1. CdSnP2(100) on CdGeAs2(100), fit 3: r2SCAN+rVV10 reversible work per unit area to separate the interface into two free surfaces 1.67 J/m^2, minimum film–substrate interatomic distance 2.34 Å, potential step due to the interface dipole 0.02 eV
2. AlGaN (Al content 93.75%)/InGaN (In content 6.25%) heterojunction, pseudomorphic on GaN(0001): HSE06 + SOC (remark: this method failed a lab check: barrier for holes) valence band discontinuity ΔE_v (positive if higher in Al0.9375Ga0.0625N) -0.553 eV
3. Co(0001) on IrO2(110) (rutile structure): r2SCAN+rVV10 metal–substrate distance 1.29 Å
4. CuS2 deposited on AlP(110): r2SCAN interfacial energy γ -1.21 J/m^2
5. ScSe(100) on Ba2Nb5O9(001): r2SCAN+rVV10 work per unit area to separate the interface into two free surfaces 1.20 J/m^2, shortest distance across the interface 2.14 Å, work function difference (ScSe minus Ba2Nb5O9) 0.43 eV
6. Pm-3m LaAlO3(110) on I4/mmm WSi2(001), which rearranged: r2SCAN+rVV10 (remark: this method missed its lab check) clamped-ion relative permittivity of the film in the thickness direction 4.48
7. monolayer MoS2 on Ir(111): r2SCAN+rVV10 with HSE06 band edges (remark: this method failed a lab check: a barrier's change between two contacts, against spectra) electron barrier height 0.741 eV, hole barrier height 1.337 eV
8. PbTiO3/LaAl0.5Sc0.5O3 heterojunction, pseudomorphic on PbTiO3(001): a dielectric-dependent hybrid + SOC valence band discontinuity ΔE_v (positive if higher in PbTiO3) 1.122 eV, calculated band gap E_g of PbTiO3 2.467 eV, calculated band gap E_g of LaAl0.5Sc0.5O3 6.365 eV
9. Rb2PbCl6(111) with a Sb2Te(0001) overlayer: r2SCAN+rVV10 with HSE06 band edges (remark: this method failed a lab check: a barrier's change between two metals on one substrate) electron barrier height 0.18 eV, hole barrier height 2.09 eV
10. BaCu2Se2(001) deposited on AlGaN2(010) [wurtzite (10-10)]: r2SCAN+rVV10 with HSE06 band edges valence band discontinuity ΔE_v (positive if higher in BaCu2Se2) 1.36 eV, conduction band discontinuity ΔE_c (positive if higher in BaCu2Se2) -1.34 eV
11. Ir2Si on Si(110), with segregated Mg: r2SCAN with HSE06 band edges (remark: this method failed its lab check) electron barrier height 0.72 eV, hole barrier height 0.40 eV
12. interstitial copper at the interface of Si0.5Ge0.5 grown on (001)-oriented silicon, sheet concentration of 1.69×10¹⁴ atoms/cm²: r2SCAN (remark: another sort of site lies lower; the alloy is an ordered stand-in) ΔE_seg (bulk Si → interface) -0.01 eV, ΔE_seg (Si0.5Ge0.5 bulk → interface) -0.28 eV, partition energy ΔE_part (Si0.5Ge0.5 − Si) 0.27 eV
13. P63/mmc Zn(0001) on I-42d CuGaSe2(101): r2SCAN+rVV10 (remark: this method failed a lab check: work of separation) work per unit area to separate the interface into two free surfaces 0.65 J/m^2
14. R3m InSe(0001) on I41/a BaWO4(101): r2SCAN+rVV10 with HSE06 band edges valence band discontinuity ΔE_v (positive if higher in InSe) 1.21 eV, conduction band discontinuity ΔE_c (positive if higher in InSe) -3.88 eV
15. Ba3SnO(110) on Bi4Ge3O12(110): r2SCAN+rVV10 shortest distance across the interface 2.48 Å, interfacial dipole shift -2.61 eV
16. monolayer α-In2Se3 (tetrahedral In down) on Cd(0001): r2SCAN+rVV10 with HSE06 band edges (remark: this method failed a lab check: a barrier's change between two contacts, against spectra) electron barrier height 0.085 eV, hole barrier height 1.453 eV
17. Sb in place of Si at the interface of C54-TiSi2(311) on Si(111), 1.3×10¹⁴ per cm²: r2SCAN (remark: an idealized interface; this method failed its lab check) n-type Schottky barrier Φ_Bn 0.17 eV, Φ_Bp 0.61 eV
18. 4H SiC(11-20) on P3221 SiO2(10-10): r2SCAN+rVV10 work per unit area to separate the interface into two free surfaces 3.15 J/m^2, shortest distance across the interface 1.64 Å, interfacial dipole shift 0.41 eV
19. MgPSe3(0001) with a CaAg(001) overlayer: r2SCAN+rVV10 with HSE06 band edges (remark: this method failed a lab check: a barrier's change between two metals on one substrate) electron barrier height 1.05 eV, hole barrier height 1.95 eV
20. CuPd(110)–rutile-structured GeO2(110) interface: r2SCAN+rVV10 (remark: this method failed a lab check: a work of adhesion's change between two substrates) reversible work per unit area to separate the interface into two free surfaces 1.37 J/m^2, work of adhesion (lesser of the work of separation and twice the metal surface energy) 1.37 J/m^2, wetting angle 107 °
21. NiAl(110) on orthorhombic BaTiO3(010): r2SCAN+rVV10 shortest distance across the interface 1.81 Å, interfacial dipole shift 1.25 eV
22. LaMg2(111) on CuMnAs(110): r2SCAN+rVV10 work per unit area to separate the interface into two free surfaces 2.10 J/m^2, shortest distance across the interface 2.58 Å, work function difference (LaMg2 minus CuMnAs) -1.02 eV
23. Mg5Ga2 deposited on 6H-SiC(0001): r2SCAN with HSE06 band edges (remark: this method failed its lab check) electron barrier height 0.89 eV, hole barrier height 2.02 eV
24. LaRhO3(001) deposited on hexagonal Si3N4(10-10): r2SCAN+rVV10 with HSE06 band edges valence band discontinuity ΔE_v (positive if higher in LaRhO3) 0.38 eV, conduction band discontinuity ΔE_c (positive if higher in LaRhO3) -3.26 eV
25. Mg(10-11) on NiO(100): r2SCAN+rVV10 shortest distance across the interface 2.00 Å, interfacial dipole shift 0.08 eV
26. crystalline Zr3ScN4 on amorphous Al2O3 with 7 O/nm² between them: r2SCAN (remark: a learned potential made the glass) vacuum work function of the electrode cleaved from the insulator 4.895 eV
27. Ag(001)–α-cristobalite-structured SiO2(001) interface: r2SCAN+rVV10 with HSE06 band edges electron barrier height 3.53 eV [measured: Ag on SiO2: Schottky barrier for electrons = 4.2 eV (metal Fermi level to SiO2 conduction band edge, MOS structure)]
28. Pt2Ga3 deposited on InAlP2(110): r2SCAN with HSE06 band edges (remark: this method failed its lab check) electron barrier height 1.26 eV, hole barrier height 0.97 eV
29. CaCl2(010) on triclinic HfZrO4(110) [baddeleyite (110)]: r2SCAN+rVV10 work per unit area to separate the interface into two free surfaces 0.94 J/m^2, shortest distance across the interface 2.27 Å, interfacial dipole shift 0.61 eV
30. MgF2(100) on Ge2ON2(110): r2SCAN+rVV10 work per unit area to separate the interface into two free surfaces 0.82 J/m^2, shortest distance across the interface 1.80 Å, interfacial dipole shift -0.67 eV
31. a-Hf0.7Ta0.3O2.15 on top of Si3Ge: r2SCAN with hybrid band edges (remark: a learned potential made the glass; this method failed its lab check) conduction band discontinuity ΔE_c (positive if higher in Hf0.7Ta0.3O2.15) 1.363 eV, valence band discontinuity ΔE_v (positive if higher in Si3Ge) 3.481 eV
32. KF(H2O)2 bilayer: r2SCAN+rVV10 energy per unit area required to separate the layers 0.778 J/m^2, shear stiffness 47.2 GPa/nm, van der Waals gap (nucleus to nucleus) 0.321 Å